HSE06 on r²SCAN geometries run on amorphous InGaZnO4, In atom (with a share of the trapped electrons; neighbours O at 2.10, 2.13, 2.15 and 2.20 Å; nearest metal Ga at 2.97 Å; 3.29 Å from the defect) at interstitial H (charge -1; as a hydroxyl; nearest metals Zn at 2.4 Å, Ga at 2.4 Å, Zn at 2.7 Å, In at 3.1 Å and In at 3.3 Å) (remark: such values missed their lab check, which had only other elements; a learned potential made the glass; metals trap two of the electrons, and in HSE06 such forms are almost never as stable as charge +1; includes a lasting rearrangement of the glass) finished: quadrupole coupling C_Q of ¹¹⁵In = 249 MHz, field-gradient asymmetry η = 0.32